| formula | symmetry | case | theory | remark | result |
|---|---|---|---|---|---|
| Mo4Se3S5 | Cm | neutral Mo vacancy (site 1 of 4), 24-atom cell | r²SCAN+D3(BJ) | - | computed energy separation between the highest filled and lowest empty states 0.097 eV |
| B2NAs | P-4m2 | - | DFT (LDA) | - | computed energy separation between the highest filled and lowest empty states 0.050 eV |
| Ge5Si7 | R3 | neutral Ge vacancy (site 2 of 5), 24-atom cell | hybrid DFT (HSE06) | doubtful: the moment doesn't fit the electron count, so bands are partly filled on this k-mesh | computed energy separation between the highest filled and lowest empty states 0.000 eV; total magnetic moment per cell 1.25 μB; largest on-site spin moment 0.237 μB |
| Cd2SeTe | R3m | - | DFT-PBEsol | - | computed energy separation between the highest filled and lowest empty states 0.172 eV |
| In2AlAs2Sb | P3m1 | under -1.6% of biaxial strain in the (0001) plane (on the ordered crystal's own axes) | hybrid DFT (HSE06) | - | computed energy separation between the highest filled and lowest empty states 0.198 eV |
| ScInO3 | P63/mmc | Cd substituting for In, 1 in 6 | PBEsol0 | - | computed energy separation between the highest filled and lowest empty states 0.000 eV; total magnetic moment per cell 1 μB; largest on-site spin moment 0.129 μB |
| Ga2PAs | R3m | neutral P vacancy (VP) (site 1 of 2), 32-atom cell | DFT-PBEsol | - | computed energy separation between the highest filled and lowest empty states 0.000 eV |
| Mo4S3Se5 | P3m1 | substitutional P on the Se site (PSe) (site 5 of 5), 20% P | B3LYP | - | computed energy separation between the highest filled and lowest empty states 0.000 eV |
| MgHgSe2 | Cm | under +2% of biaxial strain in the (10-10) plane ({211} on the underlying cubic axes) | DFT (LDA) | - | computed energy separation between the highest filled and lowest empty states 0.074 eV |
| MoWO6 | P4mm | - | DFT-PBEsol | - | computed energy separation between the highest filled and lowest empty states 0.084 eV |
| InGaSb2 | P-4m2 | neutral Ga vacancy (VGa) (site 1 of 2), 24-atom cell | RPBE | - | computed energy separation between the highest filled and lowest empty states 0.000 eV |
| sylvanite (AuAgTe4) | - | neutral Ag-on-Au antisite (AgAu), 24-atom cell | DFT-PBEsol | - | computed energy separation between the highest filled and lowest empty states 0.000 eV |
| Ga7P4Sb3 | P1 | - | DFT-PBE | - | computed energy separation between the highest filled and lowest empty states 0.115 eV |
| HfSeTe | - | sheet | DFT-PBEsol | - | computed energy separation between the highest filled and lowest empty states 0.000 eV |
| BiSbSeTe2 | Cm | substitutional I on the Se site (ISe) (3-fold site), 1 in 6 | PBE+D3(BJ) | - | computed energy separation between the highest filled and lowest empty states 0.000 eV |
| cubic antiperovskite Ba3NBi | - | - | PBE+D4 | - | computed energy separation between the highest filled and lowest empty states 0.000 eV |
| In2GaB3N3P3 | P31m | neutral native P interstitial (P_i), 36-atom cell | DFT-PBE | - | computed energy separation between the highest filled and lowest empty states 0.000 eV |
| In3GaAs3Bi | Amm2 | Se substituting for As (next to 2 Ga and 2 In), 1 in 12 | DFT (r2SCAN) | - | computed energy separation between the highest filled and lowest empty states 0.000 eV |
| Ge11Si | P1 | neutral Li in an interstitial position (Li_i), 36-atom cell | AM05 | - | computed energy separation between the highest filled and lowest empty states 0.000 eV |
| In2AlAs3 | P3m1 | neutral As vacancy (VAs) (next to 3 Al and 1 In), 24-atom cell | DFT (r2SCAN) | doubtful: the moment doesn't fit the electron count, so bands are partly filled on this k-mesh | computed energy separation between the highest filled and lowest empty states 0.000 eV |
| montroydite (mercuric oxide) | - | substitutional P on the O site (PO), 1 in 16 | DFT (LDA) | - | computed energy separation between the highest filled and lowest empty states 0.105 eV |
| rock-salt tin telluride | Fm-3m | substitutional Pb on the Sn site (PbSn), 1 in 16 | DFT-PBE | - | computed energy separation between the highest filled and lowest empty states 0.060 eV |
| PtPdTe4 | P21/c | neutral Te-on-Pt antisite (TePt), 24-atom cell | rev-vdW-DF2 | - | computed energy separation between the highest filled and lowest empty states 0.000 eV |
| KBiF6 (potassium hexafluorobismuthate) | P42/mcm | - | HSE06@PBE | - | computed energy separation between the highest filled and lowest empty states 5.226 eV |
| SnSiGe2 | P3m1 | neutral Sn vacancy (VSn) (site 3 of 3), 36-atom cell | DFT (r2SCAN) | - | computed energy separation between the highest filled and lowest empty states 0.000 eV |
| Mg4CdCuO6 | P2/m | neutral O vacancy (VO) (site 4 of 4), 24-atom cell | DFT (LDA) | doubtful | computed energy separation between the highest filled and lowest empty states 0.062 eV |
| half-Heusler ScNiSb | F-43m | neutral Ni vacancy, 24-atom cell | DFT (LDA) | - | computed energy separation between the highest filled and lowest empty states 0.028 eV |
| TaNb3C2 | P3m1 | substitutional O on the C site (OC) (next to 3 Nb and 3 Ta), 1 in 8 | DFT-PBE | - | computed energy separation between the highest filled and lowest empty states 0.000 eV |
| InGa3TeSe3 | P3m1 | - | DFT (LDA) | - | computed energy separation between the highest filled and lowest empty states 0.095 eV |
| Hf2TiS3Se3 | P3m1 | substitutional As on the S site (AsS) (site 3 of 3), 16.7% As | DFT (LDA) | - | computed energy separation between the highest filled and lowest empty states 0.000 eV |
| B2NP | R3m | Se substituting for P, 1 in 7 | DFT (LDA) | - | computed energy separation between the highest filled and lowest empty states 0.000 eV |
| Ti2Si3C5 | P3m1 | neutral Li in an interstitial position (Li_i), 30-atom cell | DFT (r2SCAN) | - | computed energy separation between the highest filled and lowest empty states 0.000 eV |